PBE gives GeSi2Sn [Pmma] a cell volume per atom of 24.8 Å3/atom.
PBE predicts that Lu2FeGa8 [P4/mmm] has a cell volume per atom of 17.6 Å3/atom.
r2SCAN gives CNTiZr [P4/mmm] (-1.5% uniaxial strain parallel to [100]) a unit-cell parameter c of 4.445 Å, a density ρ of 6.070 g/cc, a ⟨d_NN⟩ of 2.222 Å, a smallest first-neighbour distance of nitrogen of 2.222 Å, a maximum first-shell bond length around nitrogen of 2.254 Å and an average transverse strain of 0.310 %.
r2SCAN gives Zr2HfO6 [P-3m1] (at 2.5 GPa) a computed lowest direct bandgap of 4.204 eV.